Calculations on a V_O + NH complex near the a-La2O3/a-SiO2 interface (0.5 Å into the a-La2O3 from interface 1) with r²SCAN (remark: one site in one model; a nearby site is lower; a lower state of another sort isn't counted; a lower structure may be missing; the passivant doesn't stay bonded at the defect; includes a wider rearrangement of the stack; an unsure charge correction; its depth differs with its charge; not checked against measurements) yield a NH binding energy E_b (free-radical reference, E_F at the a-La2O3 VBM, positive = bound) of 8.59 eV.
Calculations on an O vacancy with added NH near the interface of amorphous HfO2 on amorphous SiO2 (1.2 Å into the amorphous HfO2 from interface 1) with HSE (remark: one site in one model; a nearby site is lower; a lower state of another sort isn't counted; a lower structure may be missing; not checked against measurements) yield a binding energy relative to an isolated NH radical (positive if bound) with the Fermi level at midgap of amorphous HfO2 of 4.77 eV.